Computed values

* gas-phase dissociative ionization e⁻ + GeMe3(NCO) → GeMe2(NCO) + CH3⁺ + 2 e⁻: B2GP-PLYP-D3(BJ)//ωB97X-D3(BJ) (remark: not checked against measurements) thermochemical threshold at 0 K 13.16 eV
* FeCl2 + O⁺ + 2e⁻ channel in the electron ionization of gas-phase FeOCl2: r2SCAN-D4//ωB97X-D3(BJ) (remark: not checked against measurements; the double hybrid and the other functionals disagree) thermochemical threshold at 0 K 16.94 eV
* gas-phase dissociative electron attachment e⁻ + TiCpF3 → TiF3 + Cp⁻: B2GP-PLYP-D3(BJ)//ωB97X-D3(BJ) (remark: not checked against measurements) thermochemical threshold at 0 K 1.44 eV
* gas-phase dissociative electron attachment e⁻ + SiH3(iBu) → SiH2(iBu)⁻ + H: ωB97M-V//ωB97X-D3(BJ) (remark: not checked against measurements) thermochemical threshold at 0 K 2.64 eV
* gas-phase ion-pair formation e⁻ + CoCl2(PMe3) → CoCl(PMe3)⁺ + Cl⁻ + e⁻: PBE0-D3(BJ)//ωB97X-D3(BJ) (remark: not checked against measurements) thermochemical threshold at 0 K 7.01 eV
* the gas-phase ion-pair formation e⁻ + iPrCpH → iPrCp⁺ (rearranged) + H⁻ + e⁻, parent molecule: 1-isopropylcyclopentadiene: PBE0-D3(BJ)//ωB97X-D3(BJ) (remark: not checked against measurements) thermochemical threshold at 0 K 9.68 eV
* gas-phase dissociative ionization e⁻ + ScCl2(OMe) → ScCl2⁺ + OCH3 + 2 e⁻: ωB97M-V//ωB97X-D3(BJ) (remark: not checked against measurements) thermochemical threshold at 0 K 12.14 eV
* gas-phase electron-impact dissociative ionization BiBr + e⁻ → Bi⁺ + Br + 2e⁻: ωB97M-V//ωB97X-D3(BJ) (remark: not checked against measurements; an atom's spin-orbit lowering may be too small) thermochemical threshold at 0 K 9.82 eV
* the gas-phase ion-pair formation e⁻ + CrO → Cr⁺ + O⁻ + e⁻: ωB97M-V//ωB97X-D3(BJ) (remark: not checked against measurements; unsure, as CCSD(T) disagrees) thermochemical threshold at 0 K 9.51 eV
* the gas-phase dissociative ionization e⁻ + GaMe2F → GaMeF⁺ + CH3 + 2 e⁻: r2SCAN-D4//ωB97X-D3(BJ) (remark: not checked against measurements) thermochemical threshold at 0 K 10.34 eV
* SnFI + F⁺ + 2e⁻ channel in the electron ionization of gas-phase SnF2I: ωB97M-V//ωB97X-D3(BJ) (remark: not checked against measurements) thermochemical threshold at 0 K 20.40 eV
* dissociative attachment of a free electron to an isolated PdH molecule to form Pd⁻ and H: r2SCAN-D4//ωB97X-D3(BJ) (remark: not checked against measurements) thermochemical threshold at 0 K 1.86 eV
* Ta–Br bond cleavage on electron attachment to gas-phase TaBr giving Br⁻ and neutral Ta: r2SCAN-D4//ωB97X-D3(BJ) (remark: not checked against measurements; a ground state's spin is unsure; an atom's spin-orbit lowering may be too small) thermochemical threshold at 0 K 0.43 eV
* the gas-phase dissociative ionization e⁻ + SeMe(CF3) → SeMe⁺ + CF3 + 2 e⁻: r2SCAN-D4//ωB97X-D3(BJ) (remark: not checked against measurements) thermochemical threshold at 0 K 11.42 eV
* gas-phase dissociative electron attachment e⁻ + AsPhCl2 → AsPhCl⁻ + Cl: B2GP-PLYP-D3(BJ)//ωB97X-D3(BJ) (remark: not checked against measurements) thermochemical threshold at 0 K 1.52 eV
* gas-phase ion-pair formation e⁻ + InCl(OtBu) → In(OtBu)⁺ + Cl⁻ + e⁻: r2SCAN-D4//ωB97X-D3(BJ) (remark: not checked against measurements) thermochemical threshold at 0 K 6.76 eV
* gas-phase dissociative electron attachment e⁻ + VEtCl3 → VEtCl2 + Cl⁻: r2SCAN-D4//ωB97X-D3(BJ) (remark: not checked against measurements) thermochemical threshold at 0 K 0.11 eV
* Cu(OH2) + Cl⁺ + 2e⁻ channel in the electron ionization of gas-phase CuCl(OH2): B2GP-PLYP-D3(BJ)//ωB97X-D3(BJ) (remark: not checked against measurements) thermochemical threshold at 0 K 17.60 eV
* gas-phase dissociative ionization e⁻ + ZnH(OtBu) → Zn(OtBu) + H⁺ + 2 e⁻: ωB97M-V//ωB97X-D3(BJ) (remark: not checked against measurements) thermochemical threshold at 0 K 16.94 eV
* gas-phase dissociative ionization e⁻ + Hf(NMe2)(OEt) → Hf(OEt)⁺ + NMe2 + 2 e⁻: r2SCAN-D4//ωB97X-D3(BJ) (remark: not checked against measurements) thermochemical threshold at 0 K 9.60 eV
* gas-phase dissociative ionization e⁻ + Hf(OiPr) → Hf⁺ + OiPr + 2 e⁻: r2SCAN-D4//ωB97X-D3(BJ) (remark: not checked against measurements; an atom's spin-orbit lowering may be too small) thermochemical threshold at 0 K 11.77 eV
* gas-phase dissociative electron attachment e⁻ + B(OEt)3 → B(OEt)2⁻ + OEt: ωB97M-V//ωB97X-D3(BJ) (remark: not checked against measurements; a structure keeps a stray imaginary mode) thermochemical threshold at 0 K 5.23 eV
* gas-phase dissociative ionization e⁻ + Sn(allyl)Me3 → SnMe3⁺ + allyl + 2 e⁻: PBE0-D3(BJ)//ωB97X-D3(BJ) (remark: not checked against measurements) thermochemical threshold at 0 K 8.52 eV
* gas-phase dissociative ionization e⁻ + Ir(hfac)(C2H4)2 → Ir(C2H4)2 + hfac⁺ (rearranged) + 2 e⁻, hfac: hexafluoroacetylacetonato: B2GP-PLYP-D3(BJ)//ωB97X-D3(BJ) (remark: not checked against measurements) thermochemical threshold at 0 K 14.36 eV